Calculated properties

formula, symmetry, case, theory, remark, highest phonon wavenumber at q = 0 (without LO–TO splitting) [cm-1]
tetragonal Hg2SeTe, #115, shear strain of +3.6% between the [110] and [001] directions, PBE, without LO-TO splitting, 136